Calculated properties

We ran ωB97M-V/C-PCM//B3LYP-D4 on the breaking of the Si–O linkage by HF in water for phosphosilicate glass modeled as the Si(OH)3-OPO(OH)2 cluster (microsolvated by 3 extra waters, 1 mol/L etchant, associative route) (remark: this method missed its lab check) and found that its Gibbs energy of the intermediate relative to the separated reactants (adduct, 25 °C) is -25.2 kJ/mol.

When the reactant complex of the gas-phase protolysis Ti(N(CH3)2)2Cl2 + HCOOH → Ti(N(CH3)2)(HCOO)Cl2 + HN(CH3)2 (singlet) is calculated with PBE0-D3(BJ)//ωB97X-D3(BJ) (remark: not checked against measurements), the enthalpy at 298 K relative to the separated reactants is -39.2 kJ/mol.

We ran r²SCAN on Cd-doped GaAlAs2 (P-4m2, 3.12% of Al sites substituted, 3.4×10²⁰ cm⁻³) (neutral dopants arranged periodically in an ordered alloy, fixed undoped r2SCAN cell, without spin-orbit interaction) (remark: not checked against measurements) and found that its shift of the valence band edge on doping (aligned at the host's cores) is 0.096 eV, its spectral weight kept by the valence band edge is 83 %, its share of the valence band edge on Cd is 3.6 %, its shift of the conduction band edge on doping (aligned at the host's cores) is 0.019 eV, its spectral weight kept by the conduction band edge is 99 % and its share of the conduction band edge on Cd is 0.1 %.

When N on O's site near the interface of amorphous HfO2 on amorphous InGaZn4O7 (0.5 Å into the amorphous InGaZn4O7 from interface 1) is calculated with HISS (remark: one site in one model; a metastable level in HSE06; the defect moves or rebonds away from this site; its depth differs with its charge; the same calculation in HSE06 missed its lab check), the transition level above valence band of amorphous InGaZn4O7 (+5/+4) is 2.26 eV.

We ran harmonic transition-state theory on optB88-vdW//rev-vdW-DF2 on the reaction HI* → H* + I* on Ru(0001) precovered with 1.3 PhEt per nm² (1.59 nm² cell, PhEt: ethylbenzene) (remark: the same calculation in rev-vdW-DF2 missed its lab check on clean surfaces' barriers; any barrier to entering the layer is left out) and found that its log10 of the reaction probability per collision from the gas (300 °C, if the layer doesn't block it) is 0.0.

When the Ta_Hf–C_O pair in hafnium oxide in Pca2_1, orthorhombic (charge 0, spin 1/2, on the O site with 3 Hf at a mean 2.10 Å, about C1 symmetry, nucleus: O with 2 Hf at 2.05 to 2.16 Å and 1 Ta at 2.11 Å, 2.69 Å from the atom with the most spin) is calculated with DD-PBE0 on HSE06 geometries (remark: this charge is never the stable one; the electron may be partly the host's own), the isotropic ¹⁷O hyperfine coupling a is -9.14 MHz, the axial ¹⁷O hyperfine coupling b (A∥ = a + 2b) is -6.48 MHz, the quadrupole coupling eQVzz/h of ¹⁷O is 2.28 MHz and the net spin on the atom (in its Voronoi cell) is 0.039 electrons.

We ran RPBE-D3//r²SCAN+rVV10 on SiH2Cl2 on a fluorinated rutile GeO2(110) slab with 5.6 terminal and 5.6 bridging F per square nanometre (coverage 0.93 per nm², reacted: split into SiHFCl2 (with F from the surface, unbound) and H (on Ge), 1 Si-H bond opened) (remark: not checked against measurements; depends on the slab's thickness; other products may be lower) and found that its reactive adsorption energy from the gas (negative if exothermic) is -1.20 eV.

We ran PBEsol on HSE06 geometries on an O vacancy (charge +2; 2.5 Å into the monoclinic HfO2 from the interface; nearest its centre are O at 1.8 Å, O at 2.2 Å and Hf at 2.3 Å) in a stack of monoclinic HfO2(001) on amorphous SiO2 (remark: atoms' shifts narrowly missed their lab check; one small model of the interface) and found that its initial-state O 1s binding-energy shift caused by the defect (mean over 2 atoms 2.5 Å from the defect's centre, the lower in value of 2 sorts there) is 0.45 eV, its initial-state O 1s binding-energy shift caused by the defect (one atom 2.5 Å from the defect's centre, the higher in value of 2 sorts there) is 0.96 eV, its initial-state O 1s binding-energy shift caused by the defect (one atom 2.8 Å from the defect's centre) is 0.57 eV, its initial-state O 1s binding-energy shift caused by the defect (one atom 3.0 Å from the defect's centre) is 0.39 eV, its initial-state O 1s binding-energy shift caused by the defect (one atom 3.2 Å from the defect's centre) is 0.43 eV and its initial-state O 1s binding-energy shift caused by the defect (one atom 3.6 Å from the defect's centre) is 0.64 eV.

We ran a mean-field microkinetic model on rev-vdW-DF2 (worse than guessing on published processes) on thermal atomic layer deposition of W on W(110) using WOCl4, NH3 and H2, pulsed in that order (doses: 10 Pa for 2 s then 100 Pa for 10 s then 100 Pa for 10 s, with 5 s purges) (remark: this model missed its lab check; depends on steps whose barriers are unknown; saturation is unsure, as dense layers rebuild the surface; by-products leave only because the model's crowding weakens their binding; self-limited growth) and found that its net W growth per cycle (400 °C) is 0.65 atoms/nm².

When the nearest metal to an H on metal at an O vacancy holding one H (charge -1; with two electrons trapped on metals) in amorphous InGaZnO4 quenched at 3 K/ps is calculated with r²SCAN ΔSCF (remark: not checked against measurements; a learned potential made the glass; without the cell's charged background, about 0.2 eV higher per unit of positive charge; some sites may ionize in a larger cell; most sites are probably less stable than at charge +1), the core-level In 3d binding-energy shift (relative to its element's mean in the defect-free film, mean over 6 sites where that is In) is -0.10 eV, the core-level In 3d binding-energy shift (relative to its element's mean in the defect-free film, lowest of 6 sites where that is In) is -0.58 eV and the core-level In 3d binding-energy shift (relative to its element's mean in the defect-free film, highest of 6 sites where that is In) is 0.23 eV.

When fluorine interstitial (F_i) in amorphous Ga-Zn oxide with Ga:Zn = 1:2 (site where it relaxes to a fluoride ion in the -1 charge state, d(F–Zn) = 2.06, 2.12, 2.12 Å, EF = EC, μ_F = ½E(F2)) is calculated with DD-PBE0 (remark: a learned potential made the glass; not checked against measurements; one site in one model), the formation energy (charge -1) is -4.28 eV.

When γ-InSe (R3m) with Cl on 2% of the Se sites (3.4×10²⁰ cm⁻³) (bulk layered crystal, periodic array of neutral dopants, site beside 3 In (in its layer's upper half, along z), at the undoped r2SCAN+rVV10 lattice, no spin-orbit coupling) is calculated with r²SCAN on r²SCAN+rVV10 geometries (remark: not checked against measurements), the shift of the valence band edge on doping (aligned at the host's cores) is -0.035 eV, the spectral weight kept by the valence band edge is 98 %, the share of the valence band edge on Cl is 0.3 %, the shift of the conduction band edge on doping (aligned at the host's cores) is -0.056 eV, the spectral weight kept by the conduction band edge is 98 % and the share of the conduction band edge on Cl is 0.9 %.

We ran PBE0-D4//rev-vdW-DF2 on gaseous AlC5H15N2 in the saturated vapor over solid Al2(NMe2)4(Me)2 (hypothetical molecular solid isotypic with the gallium analogue, ordered approximant of a disordered crystal, P21/c, Z(primitive) = 4) (remark: the same calculation in rev-vdW-DF2 missed its lab check on differences between like compounds; melting and decomposition are ignored; this method overstates metal-organics' vapor pressures, on average over tenfold) and found that its mole fraction (at the temperature where the vapor pressure is 1 Torr) is 6.7e-11.

When gaseous MoO2(acac)2 (name: bis(acetylacetonato)dioxomolybdenum) is calculated with G0W0@ωB97X-D3(BJ)//ωB97X-D3(BJ) (remark: not checked against measurements), the binding energy of occupied level 25 (counted from the highest, with levels of like energy grouped) is 19.7 eV, the binding energy of occupied level 26 (counted from the highest, with levels of like energy grouped) is 22.9 eV, the binding energy of occupied level 27 (counted from the highest, with levels of like energy grouped) is 24.2 eV, the binding energy of occupied level 28 (counted from the highest, with levels of like energy grouped) is 25.0 eV, the binding energy of occupied level 29 (counted from the highest, with levels of like energy grouped) is 27.2 eV and the binding energy of occupied level 30 (counted from the highest, with levels of like energy grouped) is 31.8 eV.

When an In atom (bonded to 5 O; to 4 O without the defect; 3.80 Å from the defect) at an O vacancy (charge 0; the missing O was bonded to 2 In and 2 Ga; nearest metals Ga at 1.7 Å, In at 2.3 Å, Ga at 2.4 Å, In at 2.5 Å and Ga at 3.5 Å) in amorphous In-Ga oxide (In:Ga = 3:1) is calculated with HSE06 on r²SCAN geometries (remark: such values missed their lab check, which had only other elements; a learned potential made the glass; the structure isn't a minimum in HSE06; it may ionize in a larger cell), the quadrupole coupling C_Q of ¹¹⁵In is -174 MHz.

We ran rev-vdW-DF2 on the reaction (MeCp)* → cyclo[C(CH2)CHCHCHCH]* + H* on Al-terminated D023-ZrAl3(110) (remark: this method missed its lab check) and found that its activation barrier from the adsorbed reactant is 1.28 eV.

When gaseous LaCl3 (name: lanthanum trichloride) is calculated with G0W0@ωB97X-D3(BJ)//ωB97X-D3(BJ) (remark: not checked against measurements), the binding energy of occupied level 7 (counted from the highest, with levels of like energy grouped) is 27.7 eV.

When a C atom (in a molecule with no bond to the surface; bonded to 3 H and C; one of 3 alike) of intact adsorbed dicobalt hexacarbonyl tert-butylacetylene on low-cristobalite SiO2 (101) facet terminated by single silanols at 4.9/nm² (θ = 0.61 nm⁻²) is calculated with PBEsol ΔSCF on r²SCAN+rVV10 geometries (remark: not checked against measurements), the core-level C 1s binding-energy shift (relative to C bonded to 3 H and C in gaseous CCTBA) is -0.67 eV.

When Pd_Zn in wurtzite zinc oxide in P6_3mc, hexagonal (charge -1, spin 1/2, about Cs symmetry, nucleus: Zn with 4 O at 1.97 to 1.98 Å, 5.05 Å from the atom with the most spin) is calculated with PBEsol on HSE06 geometries, the quadrupole coupling eQVzz/h of ⁶⁷Zn is 1.39 MHz and the net spin on the atom (in its Voronoi cell) is 0.004 electrons.

When C on Al's site next to Ge on Al's site in α-Al2O3 in R-3c (charge +1, spin 1/2, about C3 symmetry, nucleus: O with 4 Al at 1.84 to 1.97 Å, 2.57 Å from the atom with the most spin, mean of 3 alike) is calculated with r²SCAN on HSE06 geometries, the quadrupole coupling eQVzz/h of ¹⁷O is 2.41 MHz and the net spin on the atom (in its Voronoi cell) is 0.018 electrons.

When the Sn_Si–Pt_Si pair in diamond cubic silicon (charge -1, spin 1/2, about C1 symmetry, nucleus: Si with 4 Si at 2.36 to 2.37 Å, 3.83 Å from the atom with the most spin, mean of 2 alike) is calculated with HSE (remark: sensitive to the k-mesh), the net spin on the atom (in its Voronoi cell) is 0.036 electrons, the net s spin on the atom (in its PAW sphere) is 0.004 electrons, the net p spin on the atom (in its PAW sphere) is 0.009 electrons and the net d spin on the atom (in its PAW sphere) is 0.003 electrons.

When H transfer to the surface (SiH3CH3* → SiH2CH3* + H*) on the Si-terminated NbSi2(10-12) slab with a preadsorbed F layer of 16.3 atoms nm⁻² (A = 1.53 nm²) is calculated with rev-vdW-DF2 (remark: this method missed its lab check on clean surfaces' barriers; the layer has a lower arrangement that the search missed; the surface itself rearranges; the layer rearranges into a higher form than its reference, and a lower one may exist; may include a further rebuilding of the surface), the energy of the transition state relative to the gas-phase reactant is 1.24 eV.

We ran transition-state theory on PBEsol on a single Cu adatom at an A step (with a square microfacet) of Ti(0001) (remark: the same calculation in r2SCAN+rVV10 missed its lab check on barriers) and found that its rate per path of descending the step by a hop (25 °C) is 0.11 s⁻¹, its rate per path of descending the step by a hop (100 °C) is 50 s⁻¹, its rate per path of descending the step by a hop (250 °C) is 55000 s⁻¹ and its rate per path of descending the step by a hop (400 °C) is 2.6e+06 s⁻¹.

We ran r²SCAN on interstitial hydrogen near the interface between amorphous ZrO2 and the underlying amorphous Al2O3 (5.8 Å deep in the amorphous ZrO2 measured from interface #2, number of bonds: 1 to O for charge +1 e, 2 to Zr for charge -1 e) (remark: one site in one model; a metastable level in HSE06; the H stays a proton, with its electrons on the stack's own atoms; the same calculation in HSE06 missed its lab check) and found that its transition level above valence band of amorphous ZrO2 (0/-1) is 2.15 eV.